{"compound": "orthorhombic MgS2TeZn2", "space_group": "Imm2, #44", "method": "DFT (PBEsol)", "electron band mass [m_0]": 0.16}
{"compound": "cubic trinickel silicide (Ni3Si)", "space_group": "Pm-3m, #221", "method": "DFT (PBEsol)", "electronic DOS in a window of about ±0.2 eV centered on the Fermi energy [states/eV per atom]": 0.553, "⟨vF⟩ [10⁵ m/s]": 1.511}
{"compound": "tetragonal HfNi2P2", "space_group": "I4/mmm, #139", "method": "HSEsol", "bulk elastic modulus [GPa]": 218}
{"compound": "tetragonal AgAs2In3S2", "space_group": "P-4m2, #115", "system": "at p = 3 GPa", "method": "hybrid DFT (HSE06)", "computed minimum direct band gap [eV]": 0.807}
{"compound": "orthorhombic CrMoRu", "space_group": "Imma, #74", "method": "MACE-MPA-0 (machine-learned potential)", "mean atomic volume [Å3/atom]": 13.8}
{"compound": "Ta2TiSnS8", "space_group": "P-1", "method": "rVV10", "electronic DOS in a window of about ±0.4 eV centered on the Fermi energy [states/eV per atom]": 0.408, "G_VRH [GPa]": 25.17, "Hill Young's modulus EH [GPa]": 61.50, "max. Γ phonon freq. (computed cell) [cm-1]": 335.8, "Poisson's ratio from the Hill-averaged bulk and shear moduli": 0.222}
{"compound": "rhombohedral Pd3V", "space_group": "R-3m, #166", "method": "DFT (r2SCAN)", "net spin moment [μB per atom]": 0.37}
{"compound": "monoclinic zirconium triselenide (ZrSe3)", "space_group": "P2_1/m, #11", "system": "(001) plane strained biaxially by -3%", "method": "GFN1-xTB (tight binding)", "electronic DOS in a window of about ±0.2 eV centered on the Fermi energy [states/eV per atom]": 0.147, "E(ε) − E(0) [meV atom⁻¹]": 13.24, "average in-plane stress (tensile positive) [GPa]": -3.308}
{"compound": "tetragonal Al4Hf2La", "space_group": "I4/mmm, #139", "system": "lattice fixed to that of LaNb2Al4", "method": "HISS+SOC", "computed band gap [eV]": 0.00}
{"compound": "tetragonal As4BeGe2Zn", "space_group": "I-4, #82", "method": "hybrid DFT (HSE06)", "mean atomic volume [Å3/atom]": 21.2}
{"compound": "TiPtO4", "space_group": "I41md", "method": "DFT (r2SCAN)", "direction-averaged hole mass mh (harmonic mean) [m_0]": 1.444}
{"compound": "tetragonal CaPt2SnTi", "space_group": "I-4m2, #119", "system": "lattice fixed to that of CaTiPt2Al", "method": "hybrid DFT (HSE06)", "computed band gap [eV]": 0.00}
{"compound": "monoclinic CoFe2Hf3Pt6", "space_group": "C2/m, #12", "method": "HISS", "electronic DOS in a window of about ±0.4 eV centered on the Fermi energy [states/eV per atom]": 0.300, "degree of spin polarisation around EF [%]": 14.67, "maximum site-projected spin moment [Bohr magnetons]": 3.283}
{"compound": "monoclinic AgGaO8Se2", "space_group": "C2/m, #12", "method": "MACE-MPA-0 (machine-learned potential)", "mean atomic volume [Å3/atom]": 15.1}
{"compound": "orthorhombic Hg2SeTe", "space_group": "Pmm2, #25", "method": "DFT (r2SCAN)", "D_calc [g/cm3]": 7.773, "mean nearest-neighbour (NN) spacing [Å]": 2.743, "a-axis length [Å]": 4.527, "b-axis length [Å]": 4.527, "lattice parameter c [Å]": 19.00, "mean Hg-site bond distance (CN = 4) [Å]": 2.764}
{"compound": "tetragonal Al2InP2Sb", "space_group": "I-4m2, #119", "system": "at p = 2 GPa", "method": "PET-OMat-S (machine-learned potential)", "mean atomic volume [Å3/atom]": 24.8}